Calculated properties

With r2SCAN+rVV10, we obtain for the antipolar Pbca phase of HfO2 with Mg and Nb substituted on 3.12% and 6.25% of the cation sites, respectively (fully relaxed Hf29Nb2MgO64 supercell, one special quasi-random structure) (remark: not checked against measurements) a shortest edge of the pseudocubic cell of 4.978 Å, a middle edge of the pseudocubic cell of 5.039 Å and a longest edge of the pseudocubic cell of 5.209 Å.
Calculations on H diffusion along the Σ13 (320)[001] symmetric tilt grain boundary in fcc Cu with r2SCAN (remark: this method missed its lab check) yield a segregation energy from its most stable site in bulk Cu (negative if bound) of -0.26 eV.
With HSE06, we obtain for P on Si's site next to a vacancy of Si in 3C-SiC (F-43m) (3C polytype, charge -1, spin 1, about Cs symmetry, nucleus: P with 4 C at 1.70 to 1.85 Å, part of the defect, 3.71 Å from the atom with the most spin) (remark: the isotropic part lacks core polarization) a principal ³¹P hyperfine value (smallest in size) of -0.03 MHz, a principal ³¹P hyperfine value (middle in size) of -0.50 MHz and a principal ³¹P hyperfine value (largest in size) of 1.39 MHz.
With PBEsol ΔSCF on r2SCAN+rVV10 geometries, we obtain for an O atom (in OH; bonded to H, and to 3 Rh of the surface) of the adsorbed product of the step H2O → OH* + H* (H2O dissociates at a bond to H) on clean Rh(111) (θ = 1.01 nm⁻²) (remark: the product may have lower forms) a core-level O 1s binding energy (from the Fermi level, calibrated to one measured line) of 531.39 eV.
Calculations on the aqueous cleavage of the Si-O bond of SiF3-OAl(OH)3⁻ (a cluster model of a silicate of Al) by F⁻ (associative pathway, 3 additional explicit waters, etchant concentration 1 mol/L) with ωB97M-V/SMD//B3LYP-D4 (remark: this method missed its lab check; continuum solvation is poor at so high a charge; the metal has fewer neighbors than in many solids, so may react far more easily than its film; the metal may hold too few waters; forms with a further bridge, which can be much lower, were left out) yield a gas-phase electronic part of the Gibbs energy barrier at 25 °C of 230.7 kJ/mol, a continuum solvation part of the Gibbs energy barrier at 25 °C of -258.0 kJ/mol, a zero-point part of the Gibbs energy barrier at 25 °C of 3.1 kJ/mol, a thermal enthalpy part of the Gibbs energy barrier at 25 °C of -10.5 kJ/mol and an entropic (-TΔS) part of the Gibbs energy barrier at 25 °C of 83.1 kJ/mol.
With rev-vdW-DF2, we obtain for the reaction Al(CH3)2Cl* + RuCl2(CO)3* → Al(CH3)2Cl2* + RuCl(CO)3* on Al/Ru-terminated RuAl(110) (remark: this method missed its lab check; a lower minimum lies just before the saddle; only an estimate, as no saddle converged; further bonds break past the saddle; the top lies below the separated reactants or products) an activation barrier from the separately adsorbed reactants of -0.12 eV.
Calculations on the gas-phase reaction Sn(CH3)3(NH2) + NH3 → Sn(CH3)2(NH2)2 + CH4 with transition-state theory with Eckart tunneling on PBE0-D3(BJ)//ωB97X-D3(BJ) (remark: the same calculation in ωB97M-V missed its lab check on rates) yield a log10 of the rate constant in cm³ molecule⁻¹ s⁻¹ (100 °C, high-pressure limit) of -34.8, a log10 of the rate constant in cm³ molecule⁻¹ s⁻¹ (200 °C, high-pressure limit) of -30.4, a log10 of the rate constant in cm³ molecule⁻¹ s⁻¹ (300 °C, high-pressure limit) of -27.4 and a log10 of the rate constant in cm³ molecule⁻¹ s⁻¹ (400 °C, high-pressure limit) of -25.3.
With ωB97X-D3(BJ), we obtain for the transition state of the gas-phase ligand exchange Ru(MeCp)2 + AlCl3 → Ru(MeCp)Cl + Al(MeCp)Cl2 (singlet PES, step 1/2) a magnitude of the imaginary frequency of 132 cm-1 and a total Hirshfeld charge on the first reactant's atoms of 0.36 e.
With harmonic transition-state theory on RPBE//rev-vdW-DF2, we obtain for H transfer from adsorbed CH3CH(CH3)N to the Ni/Si-terminated NiSi(010) surface (unit cell with b < a < c) to give CH3C(CH3)N* and H* a log10 of the forward rate constant in s⁻¹ (200 °C) of 3.0, a log10 of the forward rate constant in s⁻¹ (300 °C) of 4.8, a log10 of the forward rate constant in s⁻¹ (400 °C) of 6.0 and a log10 of the backward rate constant in s⁻¹ (300 °C, per site at unit coverages) of 3.6.
Calculations on B on C's site next to B on C's site in C (Fd-3m) (charge -1, spin 1/2, about D3d symmetry, nucleus: C with 4 C at 1.54 Å, 4.25 Å from the atom with the most spin, mean of 6 alike) with DD-PBE0 on HSE06 geometries yield an isotropic ¹³C hyperfine coupling a of 0.83 MHz, an axial ¹³C hyperfine coupling b (A∥ = a + 2b) of 0.41 MHz and a net spin on the atom (in its Voronoi cell) of 0.002 electrons.
Calculations on La:HfO2, monoclinic P21/c, with 12.5% of the cations replaced by La filling adjacent cation planes one by one perpendicular to the polar-phase a axis, and compensating vacancies on 3.12% of the O sites (no applied stress or strain, modeled with a Hf28La4O62 cell) with HSE06 on r2SCAN+rVV10 geometries (remark: not checked against measurements) yield a highest filled level relative to the polar Pca21 phase's (aligned at the anions) of 0.03 eV and a lowest empty level relative to the polar Pca21 phase's (aligned at the anions) of -0.26 eV.
Calculations on an O atom (bonded to 3 In and 1 Zn; 2.42 Å from the defect) at an O vacancy holding two H (charge +2; as one H on metal and a hydroxyl; the missing O was bonded to 3 In; nearest metals In at 1.9 Å, In at 2.2 Å, In at 2.7 Å, In at 3.1 Å and In at 3.3 Å) in amorphous In-Zn oxide (In:Zn = 5:1) with HSE06 on r2SCAN geometries (remark: such values missed their lab check; a learned potential made the glass) yield a quadrupole coupling C_Q of ¹⁷O of 3.53 MHz.